Simulation summary

Crystal & Space group & Theory & r2SCAN resistivity of a square wire of width 8 nm at 300 K, including any spin-orbit correction [μΩ·cm] & Drude momentum relaxation time of electrons at 300 K in r2SCAN, with any spin-orbit coupling correction included [fs] & Ziman resistivity ρ$_{e}$-ph at T = 77 K (r²SCAN plus SOC correction, if any) [μΩ·cm] & Plasma frequency ω$_{p}$ (r²SCAN, with any spin-orbit correction) [eV] & Temperature coefficient of the phonon-limited resistivity at 300 K (r2SCAN, with any spin-orbit correction) [% per K] & r2SCAN electrical resistivity anisotropy ratio (max/min, including any SOC correction) \\
\hline
GaN$_{2}$Ti$_{3}$ & P6$_{3}$/mmc & r2SCAN & 92.0 & 8.4 & 5.25 & 2.77 & 0.463 & 1.10 \\